Computed values

Task: estimate the r2SCAN+rVV10 result for the Co_2 cluster supported on bare rutile TiO$_2$(110) (lowest form found, unreacted with the surface) (remark: this method missed its lab check; an atom lies within the surface; the lowest form lies wholly beneath the top layer; depends on the slab's thickness).
Answer: E$_b$ = [n E$_{adatom}$/slab − E$_{cluster}$/slab − (n − 1) E$_{slab}$]/n -0.12 eV, E$_{detach}$ (one atom to an isolated adatom) -0.23 eV and energy released per atom on forming the adsorbed cluster from free gas-phase atoms (positive if exothermic) 3.25 eV

Q: What does HISS give for Ta replacing Ge (Ta$_{\mathrm{Ge}}$) in rutile GeO$_2$ (P4$_2$/mnm) (net spin 0 μB at charge +1 and 1 μB at charge 0) (remark: such values missed their lab check)?
A: The reorganisation energy λ for q = +1, starting at the q = 0 equilibrium geometry is 0.87 eV, the dimensionless Huang–Rhys coupling constant S for the defect relaxing in charge state +1 from its charge 0 geometry is 12, the 1D effective phonon energy ħΩ, charge +1, +1/0 CCD is 64 meV, the reorganisation energy λ for q = 0, starting at the q = +1 equilibrium geometry is 0.85 eV, the dimensionless Huang–Rhys coupling constant S for the defect relaxing in charge state 0 from its charge +1 geometry is 12 and the 1D effective phonon energy ħΩ, charge 0, +1/0 CCD is 62 meV.

Task: estimate the PBEsol on r2SCAN geometries result for Ca replacing Hf (Ca$_{\mathrm{Hf}}$) in B$_2$Hf (P6/mmm) (rich limits set by the pure elements or spontaneous vacancies, ignoring other compounds) (remark: not checked against measurements; may not be converged with the cell's size).
Answer: defect formation energy of dissolved Ca, Hf-rich chemical potentials, bulk Ca reference 2.56 eV and defect formation energy of dissolved Ca, B-rich chemical potentials, bulk Ca reference -0.68 eV

Q: What does RPBE + defect scattering theory give for the O–vacancy complex (O$_{\mathrm{i}}$–Vac$_{\mathrm{Ta}}$) in Al$_3$Ta (I4/mmm) (D022 structure) (remark: not checked against measurements; only the initial slope, as a whole at.% may add far less; spin-orbit coupling would change it)?
A: The orientationally averaged specific residual resistivity (dilute limit) is 84.5 μΩ cm per at.%.

Q: What does harmonic transition-state theory on r2SCAN+rVV10//rev-vdW-DF2 give for the reaction Ti(N(CH3)2)Cl* → TiCl* + N(CH3)2* on N/Ti-terminated TiN(100) (remark: the same calculation in rev-vdW-DF2 missed its lab check on barriers; an earlier saddle may be higher)?
A: The log10(k$_f$/s⁻¹) at 200 °C is -5.4, the log10(k$_f$/s⁻¹) at 300 °C is -2.1, the log10(k$_f$/s⁻¹) at 400 °C is 0.2 and the log10 of the reverse rate constant in s⁻¹ at 300 °C, per site at unit coverages is 11.0.

Task: estimate the optB88-vdW//rev-vdW-DF2 result for the reaction CH3C(CH3)CH3* → CH3C(CH2)CH3* + H* on Si-terminated tetragonal WSi2(112) precovered with 14.5 Si per nm² (1.24 nm² cell) (remark: not checked against measurements; the surface itself rearranges; the layer rearranges into a lower form than its reference; an adsorbed state may be short-lived; the search may have missed a lower arrangement of the layer).
Answer: reaction energy with each species adsorbed separately -0.95 eV

Task: estimate the HSE06 result for the Li–S complex (Li$_{\mathrm{Al}}$–S$_{\mathrm{N}}$) in wurtzite AlN (charge +2, spin 3/2, about C3v symmetry, nucleus: N with 3 Al at 1.90 to 1.94 Å and 1 Li at 2.05 Å, with the most spin, mean of 3 alike) (remark: the ground state is unsure).
Answer: integrated p spin density inside the atomic PAW sphere 0.502 electrons

Task: estimate the BEEF-vdW + harmonic transition-state theory on rescaled rev-vdW-DF2 geometries and vibrations result for outward hopping of N atoms at the stepped (211) facet of Rh (1.4 N atoms/nm², from its most stable site 2.15 to 4.3 Å deep to that up to 2.15 Å deep) (remark: the same calculation in rev-vdW-DF2 missed its lab check).
Answer: log₁₀(k/s⁻¹) at 200 °C 1.5, log₁₀(k/s⁻¹) at 300 °C 3.5 and log₁₀(k/s⁻¹) at 400 °C 4.9

Q: What does PBEsol give for a Sn-vacancy complex (Sn$_{\mathrm{Ni}}$–Vac$_{\mathrm{Ni}}$) in fcc Ni (in the lowest form on its migration path) (remark: the same calculation in RPBE missed its lab check)?
A: The P$_{min}$, lowest principal value of the elastic dipole tensor P$_{ij}$ (P > 0 for expansion) is 3.4 eV, the P$_2$, elastic dipole tensor eigenvalue with P$_1$ ≤ P$_2$ ≤ P$_3$ (positive for expansion) is 7.0 eV and the largest principal value of the elastic dipole tensor (positive for lattice expansion) is 8.1 eV.

Task: estimate the HSE06 result for an adatom of Sn on free-standing monolayer 1T-HfS2 (remark: depends on the cell's size; not checked against measurements).
Answer: E$_f$ (q = 0) vs. α-Sn 1.72 eV

Task: estimate the B2GP-PLYP-D3(BJ)//ωB97X-D3(BJ) result for the gas-phase ion-pair formation e⁻ + Zr(NMe2)(OH) → Zr(OH)⁻ + NMe2⁺ (rearranged) + e⁻ (remark: not checked against measurements; a ground state's spin is unsure; spin-contaminated).
Answer: thermochemical onset at 0 K 9.18 eV

Q: What does r2SCAN ΔSCF on r2SCAN+rVV10 geometries give for an Al atom (bonded to 3 O and Al of the surface) of the adsorbed product of the step O-H* + (O)2AlEt* → (O)3Al* + C2H6 (earlier: AlEt3 monomer binds at O-H and loses Et as C2H6, then the grafted group loses Et as C2H6 to another O-H) on hydroxylated α-Al$_2$O$_3$(0001) surface with 15.3 bridging OH groups per nm² (coverage 0.73 per nm²) (remark: not checked against measurements; the product may have lower forms)?
A: The Al 2p3/2 CLS (reference: Al coordinated to 3 C in a free Et3Al molecule) is -1.47 eV, the initial-state part of the Al 2p3/2 shift (relative to Al bonded to 3 C in gaseous AlEt3) is -0.75 eV and the final-state (screening) part of the Al 2p3/2 shift (relative to Al bonded to 3 C in gaseous AlEt3) is -0.72 eV.

Q: What does LAK with a full core hole on r2SCAN geometries give for an O atom (neighbours In at 2.18 Å (which has 5 O), In at 2.26 Å (5 O), In at 2.31 Å (6 O), In at 2.35 Å (5 O); 2.15 Å from the defect) at an O vacancy (charge +2; the missing O was bonded to 2 In and 1 Zn; nearest metals Zn at 1.9 Å, In at 1.9 Å, In at 2.3 Å, In at 3.1 Å and In at 3.2 Å) in amorphous In-Ga-Zn-O (In:Ga:Zn = 4:1:1) (remark: such values missed their lab check; a learned potential made the glass)?
A: The defect-induced shift of the same atom's O K-edge onset is 0.01 eV and the O K-edge XAS spectral centroid relative to that of the same atom in the absence of the defect is -0.32 eV.

Q: What does r2SCAN give for a Ga atom (bonded to 5 O; 3.68 Å from the defect) at an O vacancy (charge +2; the missing O was bonded to 3 Ga; nearest metals Ga at 2.4 Å, Ga at 2.5 Å, Ga at 2.7 Å, Ga at 3.1 Å and Ga at 3.7 Å) in Ga$_2$O$_3$ (amorphous) (remark: such values missed their lab check; a learned potential made the glass; includes a lasting rearrangement of the glass)?
A: The ⁷¹Ga QCC (C_Q) is 7.4 MHz and the EFG tensor asymmetry is 0.80.

Q: What does LC-ωPBE-D3(BJ)/SMD//B3LYP-D4 give for aqueous Si-Ge scission with HF as the etching species (SiF$_3$-Ge(GeH$_3$)$_3$ cluster for SiGe) (3 further explicit waters, etchant at 1 mol/L, associative path) (remark: this method missed its lab check; in ωB97M-V/SMD it lies below a neighboring minimum, so is no barrier from that side)?
A: The first transition-state free energy with respect to infinitely separated reactants (silicon–fluorine bond formation and hydrogen transfer, 25 °C) is 32.4 kJ mol⁻¹.

Task: estimate the r2SCAN+rVV10 result for a PtSSe-on-PtSe$_2$ heterobilayer at a fractional upper-layer shift of 7/12 of the long unit-cell diagonal from the AbC CbA registry, PtSSe ordered Se-Pt-S bottom to top (sites lettered from the bottom, anions in capitals, strained to a common lattice, AbC AcB is at 1/3) (remark: not checked against measurements).
Answer: total energy relative to the AbC AcB stacking 12.12 meV per unit cell, perpendicular distance between facing atomic planes of neighbouring layers 3.112 angstrom and potential step (top vacuum minus bottom vacuum) -759.6 mV